First-principles data

SnGe7Te8 (R3m)
functional: r2SCAN+rVV10
wavenumber of the softest optical phonon: 51 cm-1
frequency of the highest optical mode at the Γ point (LO–TO splitting included): 181 cm-1

lithium copper manganese telluride LiCu₂Mn₆Te₉ (Pmmn)
functional: r²SCAN
maximum local magnetic moment: 4.11 μ_B
magnetization: 0.00 T
magnitude of the spin polarization at the Fermi level: 0.00 %
FM stabilisation energy against the most favourable competing order: -71 meV per magnetic atom

InGaSe3 (Cc)
functional: r2SCAN+rVV10
density: 5.19 g/cm^3
signed distance to the hull of all other phases (positive above): 15 meV per atom
cohesive energy E_c: 3.44 eV atom⁻¹

zinc iodide ZnI₃ (C2), (111̄) face
functional: r²SCAN
surface energy: 0.11 J/m²

Mn-Fe-Ni compound Mn₃FeNi₆ (Cm)
functional: r²SCAN
density: 8.11 g/cm^3
signed distance to the hull of all other phases (positive above): 64 meV per atom
cohesive energy E_c: 4.39 eV atom⁻¹
density of states at the Fermi energy: 0.54 per eV per atom

cesium zinc indium phosphide CsZnIn₂P₃ (Ama2), temperature: 300
functional: HSE
BTE-calculated κ_latt in the direction of easiest heat flow at room temperature (DFT-HSE06): 2.57 W/m·K
Tr(κ_L)/3 of the isotope-pure crystal at room temperature from the phonon Boltzmann equation with HSE06: 2.24 W/m·K
Γ_4ph/Γ_total of heat-carrying phonons (HSE06, 300 K): 16 %
phonon mean free path at 50% cumulative lattice thermal conductivity at room temperature (BTE, HSE06): 18.9 nm
phonon thermal conductivity along a at room temperature from the BTE with HSE06 force constants: 2.57 W/m·K
bb component of the lattice thermal conductivity tensor at room temperature (BTE with HSE06 force constants): 2.02 W/m·K

barium scandium bismuth antimonide Ba₃ScBiSb₂ (C2/m)
functional: r²SCAN
magnetic moment: 0.00 μ_B/atom

AgGaSnSiP4 (I-4), carriers: holes, per-atom: 0.1
functional: r²SCAN
r2SCAN superconducting transition temperature at a doping of 0.1 holes per atom: 8.0 K
anisotropic T_c at a doping of 0.1 holes per atom (r2SCAN): 8.4 K
r2SCAN electron-phonon coupling constant λ at a doping of 0.1 holes per atom: 0.80
r2SCAN ω_ln for hole doping of 0.1 per atom: 15.8 meV